MgO (space group Fm-3m), Bi on Mg's site, charge +1 by HSE06 hybrid DFT → d(Bi–O) for the 6 closest O atoms 2.24 Å, stretching force constant between bismuth and each of its 6 nearest oxygen atoms 6.4 eV/Å²